First-principles data

r2SCAN+rVV10 run on amorphous phase of InGaZnO4, one H2O molecule, at one cell's lowest site, centred 2.09 Å from the nearest atom of the undisturbed glass, closest contact H to O 1.45 Å, at rest (remark: a learned potential made the glass; for the intact gas, which may also react with the glass) finished: rigid-host harmonic frequency ω of guest mode 7 (in descending order of frequency) = 500 cm-1, rigid-host harmonic frequency ω of guest mode 8 (in descending order of frequency) = 310 cm-1, rigid-host harmonic frequency ω of guest mode 9 (in descending order of frequency) = 170 cm-1